compound	space group	case	theory	result
MoB2S4	P63/mmc, #194	-	r²SCAN+rVV10	E_form -0.69 eV/atom
Sr6AuAl7O16	I-42d, #122	temperature: 300	DFT-r2SCAN	max. principal κ_L (300 K, BTE, r2SCAN) 2.94 W m⁻¹ K⁻¹; average lattice thermal conductivity κ_L at 300 K without isotope scattering (Boltzmann transport equation, r2SCAN) 2.76 W m⁻¹ K⁻¹; r2SCAN BTE 4ph share of heat-carrying phonon scattering at T = 300 K 12.9 %; phonon mean free path at 50% cumulative lattice thermal conductivity at 300 K (BTE, r2SCAN) 52.8 nm; κ_L along a at 300 K (BTE, r2SCAN) 2.67 W m⁻¹ K⁻¹; κ_ph(300 K) parallel to b from the Peierls–Boltzmann equation at the r²SCAN level 2.67 W m⁻¹ K⁻¹
Ta3Ru2	Cmmm	-	DFT-r2SCAN	computed band gap 0.00 eV
Hf2O	P-3m1	-	DFT-r2SCAN	net magnetic moment μ 0.00 μB/atom